Calculated properties

compound & space group & case & method & remark & result \\
\hline
Nb$_{5}$In$_{2}$(100) & C2/m & t$_{film}$ = 9.9 Å & r2SCAN+SOC & - & work function 3.70 eV \\
MgY$_{3}$Pd$_{2}$CuAl$_{2}$ & Amm2 & - & rMS-RPBEl & doubtful: it includes the strain energy of another functional's geometry & energy of formation -0.69 eV per atom \\